DFT results

crystal; system; method; remark; shortest nonbonded distance from adsorbate H to surface Ge [Å]; largest change in Hf-N bond length on adsorption [Å]
Hf(NMe2)4 adsorbed on Ge(100)-(2×1), with one SH and one H on each dimer, and every SH on the same side of the row; coverage 0.78 per nm², intact; r2SCAN+rVV10; at best metastable, as a reacted form is lower in r2SCAN+rVV10; 2.99; 0.016